Computed values

When WMoNi4Ir2 [No. 123] is calculated with DFT (r2SCAN), the mean atomic volume is 12.7 Å³ per atom. We ran DFT (r2SCAN) on Zr3SbH [P63/mmc] and found that its D_calc is 7.39 g/cm³, its energy relative to competing phases is 162 meV atom⁻¹, its E_coh per atom is 4.87 eV atom⁻¹ and its total DOS at the Fermi energy is 1.01 per eV per atom. When MnCrVO6 [No. 2] is calculated with r2SCAN+U, the maximum on-site magnetic moment is 2.70 μ_B, the μ0M is 0.00 T and the ferromagnetic stabilization energy relative to the lowest competing magnetic order is -1.3 meV per magnetic atom. When CsBaTaTe4 [No. 11] is calculated with DFT-PBE, the magnetic moment per atom is 0.00 Bohr magnetons per atom. We ran r2SCAN+U on Tl2Co4O7 [Imm2] and found that its enthalpy of formation is -1.03 eV atom⁻¹. We ran r2SCAN+U on Cs2CdVF6 [No. 225] and found that its incompressibility is 70 GPa. When CdNi2F9 [No. 143] is calculated with r2SCAN+U, the D_calc is 4.58 g/cm³. We ran r2SCAN0 on benitoite-type KCaP3O9 and found that its computed bandgap energy is 8.21 eV.